Computed values

formula & space group & case & theory & remark & result \\
\hline
monoclinic Mn$_{4}$Fe$_{6}$O$_{15}$ & C2/c & - & r2SCAN+U & - & magnetic moment 0.00 Bohr magnetons per atom \\
LiFe(SO4)F & C2/c & - & r2SCAN+U & - & modulus of rigidity 33 GPa; E 87 GPa \\
tetragonal Ta$_{2}$Se & P4/nmm & NM calculation & r2SCAN+rVV10 & - & ΔE$_{f}$ -0.54 eV/atom \\
monoclinic Co$_{3}$Bi & P2$_{1}$/c & - & r2SCAN+rVV10 & - & atomic volume 16.6 A^3/atom \\
cubic Sc$_{2}$Pd$_{3}$PtGa$_{2}$ & Pn$\bar{3}$m & - & r²SCAN & - & bulk modulus 148 GPa \\
cubic LiH & F$\bar{4}$3m & (211) slab & r2SCAN+rVV10 & - & γ$_{surf}$ 0.74 J/m² \\
tetragonal FeGa & P4/mmm & - & r²SCAN & - & mass density 7.99 g/cm^3; cohesive energy 3.78 eV/atom; density of states at the Fermi energy 0.372 per eV per atom \\
hexagonal WRu$_{3}$ & P6$_{3}$/mmc & - & anisotropic Eliashberg theory in r2SCAN & - & Tc within anisotropic Migdal-Eliashberg theory at the r2SCAN level 9.7 K \\
NiAs2O6 & P42/mnm & - & r2SCAN+U & - & ΔE$_{f}$ -1.33 eV/atom \\
orthorhombic ZnCo$_{2}$MnO$_{4}$ & Pmc2$_{1}$ & - & r2SCAN+U & - & ΔE$_{f}$ -1.53 eV/atom \\
monoclinic AlSnO$_{2}$ & P2$_{1}$/c & - & r2SCAN+rVV10 & - & ΔE$_{f}$ -2.42 eV/atom \\
Sr2Ge3 & C2/m & - & r²SCAN & - & magnetic moment 0.00 Bohr magnetons per atom \\
rhombohedral AlB$_{3}$C$_{3}$ & R$\bar{3}$c & - & derived from diffusion Monte Carlo on cohesion (with LDA's fixed nodes) and from the RPA on formation and cohesion (on r2SCAN's orbitals) & - & RPA underestimate of E$_{coh}$ 0.40 eV/atom \\
orthorhombic Ti$_{5}$Hg & Pmmn & - & r²SCAN & the magnetic order is undecided & magnetic moment 0.00 Bohr magnetons per atom \\
orthorhombic CeMnFeB$_{6}$ & Pbam & (111) slab & r²SCAN & - & workfunction 3.62 eV \\
rhombohedral Ga$_{2}$WN$_{4}$ & R$\bar{3}$ & - & r²SCAN & - & atomic volume 13.7 A^3/atom \\